With transition-state theory on r2SCAN+rVV10 (no better than guessing on published processes), we obtain for the initial uptake of ZrCl4 after the inhibitor butanethiol (100 Pa; a full layer wherever it stays) on bare TiN(100) compared with a-Si₃N₄ terminated by 4.3 NH₂ and 4.3 NH groups per nm² (partial pressure of the precursor: 10 Pa) (remark: this method missed its lab check on sticking probabilities; first steps on ideal surfaces, not a film's selectivity; one patch of a glass that a learned potential made; the limits are for a further step that takes 1 s or no time; the slab has a lower form; this approach missed its lab check on selectivity; uptake on Si3N4 may be too high; uptake on TiN(100) is rough) a lower limit of log10 of the uptake rate on TiN(100) over that on Si3N4 (150 °C) of -36.0, a lower limit of log10 of the uptake rate on TiN(100) over that on Si3N4 (250 °C) of -29.9, a lower limit of log10 of the uptake rate on TiN(100) over that on Si3N4 (350 °C) of -25.7, a upper limit of log10 of the uptake rate on TiN(100) over that on Si3N4 (150 °C) of -33.3, a upper limit of log10 of the uptake rate on TiN(100) over that on Si3N4 (250 °C) of -27.8 and a upper limit of log10 of the uptake rate on TiN(100) over that on Si3N4 (350 °C) of -23.9.